Simulation summary

barium lead tin oxide Ba$_2$PbSnO$_6$ [P4/mmm, tetragonal], uniaxially strained by -0.5% along [110] by r2SCAN → volume 15 Å³ per atom
Cr$_4$GaSiC$_2$ [P-6m2, hexagonal] by PBEsol → volume 11 Å³ per atom